First-principles data

* clean (0001) surface of ruthenium, surface Ru atom (bonded to 9 Ru, and to Ta of the adsorbate; level with the adsorbate-free surface's top heavy atom) beside intact adsorbed TaF5, surface coverage 0.99 nm⁻²: r²SCAN ΔSCF on r²SCAN+rVV10 geometries (remark: its lab check passed, but had no case like this) core-level Ru 3d5/2 binding energy (from the Fermi level, calibrated to one measured line) 279.48 eV, core-level Ru 3d5/2 binding-energy shift (relative to the substrate's own line) -0.51 eV, initial-state part of the Ru 3d5/2 shift (relative to the substrate's own line) -0.54 eV, final-state (screening) part of the Ru 3d5/2 shift (relative to the substrate's own line) 0.03 eV